Cu2Ga2Se3S (space group C2); PBEsol; volume: 20.7 Å³ per atom
MgCd₂ZnSO₃ (space group Pm), +0.8% uniaxial strain along [010]; r2SCAN; volume: 15.8 Å³ per atom
GaAlTe₂ (space group Pnma); PET-OMat-S (machine-learned potential); lowest optical phonon at the zone centre (negative if imaginary): 20.19 cm⁻¹; mean lattice thermal conductivity at 300 K: 0.700 W/(m K); mean lattice thermal conductivity at 300 K with a single isotope of each element: 0.703 W/(m K)
Ca₄MgTe₅ (space group R-3m); r2SCAN; mean electron effective mass: 0.40 electron masses
SnB₂TiO₆ (space group R-3), +1.6% biaxial strain in the (11-20) plane; r2SCAN; lattice constant c: 16.33 Å; density: 4.148 g/cm³; mean distance to the nearest neighbour: 1.551 Å; shortest distance from B to its first shell of neighbours: 1.375 Å; longest distance from B to its first shell of neighbours: 1.379 Å; strain normal to the (11-20) plane: -0.963 %
MgTlBiCl₆ (space group P312), +1.2% biaxial strain in the (11-20) plane; RS-DDH; computed smallest direct gap: 5.557 eV
ScBiO₃ (space group Cc), +1.5% biaxial strain in the (001) plane; PBEsol; lowest optical phonon at the zone centre (negative if imaginary): 27.68 cm⁻¹
CdHgTe2 (space group I-42d); r2SCAN; lattice constant a: 6.562 Å; lattice constant c: 13.14 Å; density: 6.669 g/cm³; mean distance to the nearest neighbour: 2.841 Å
Mg₂Ge₂PBi₃ (space group C2), +2.25% shear strain between [001] and [010]; PBEsol; energy relative to the unstrained cell: -0.276 meV/atom; shear stress: 0.050 GPa
LaPdGe₂Si (space group I4mm), +2% biaxial strain in the (100) plane; HISS (remark: doubtful); energy relative to the unstrained cell: 8.477 meV/atom
PbPtS3Se (space group C2/m); PBEsol; volume: 24.2 Å³ per atom
Hf₂RhPt₃ (space group P4mm); RPA@r2SCAN; formation energy: -0.93 eV per atom
TiW₂Co (space group Imm2); r2SCAN; net magnetic moment: 0.40 μB per atom
NaAuSrSe₂ (space group P2/c); MACE-MPA-0 (machine-learned potential) (remark: without LO-TO splitting); highest zone-center phonon frequency: 225 cm⁻¹
strontium scandate (space group Fd-3m); r2SCAN+D3(BJ); static dielectric constant: 18.5
MgAu₂Al (space group P4/mmm); PBEsol (remark: without LO-TO splitting); highest zone-center phonon frequency: 269 cm⁻¹
kesterite-type copper zinc tin selenide, at 4.5 GPa; evGW0@r2SCAN; computed smallest direct gap: 0.428 eV [measured: Cu2ZnSnSe4 (I-4) at ambient pressure: band gap 1.0 eV (direct)]
BaSrAgAuO4 (space group P-1); OFR2; mean electron effective mass: 0.41 electron masses
Sr₄Sb₂O (space group I4mm); PBEsol; lowest optical phonon at the zone centre (negative if imaginary): 67.75 cm⁻¹
Zn₂SnSiBiAs₃ (space group P1); SevenNet-l3i5 (machine-learned potential); lowest optical phonon at the zone centre (negative if imaginary): 44.29 cm⁻¹
CsRbLi₂S₂ (space group P4mm); r2SCAN; volume: 24.9 Å³ per atom
Sr₂MnSeO₆ (space group I4/m); r2SCAN (remark: not the ground state); density: 5.702 g/cm³; mean distance to the nearest neighbour: 2.075 Å; lattice constant a: 5.498 Å; lattice constant c: 7.808 Å; mean distance from the Se site to its 6 nearest neighbours: 1.978 Å
Ti₅WC₃ (space group P3m1); r2SCAN (remark: doubtful); density of states within about 0.2 eV of the Fermi level: 0.710 states/eV per atom
ScRhTe (space group F-43m); TPSSh; computed smallest direct gap: 1.009 eV